We ran rSCAN on Hg2TeSe (P-4m2) (remark: doubtful: it includes the strain energy of another functional's geometry) and found that its energy relative to the composition-weighted average of HgTe and HgSe in their F4̄3m forms is 11.07 meV/atom.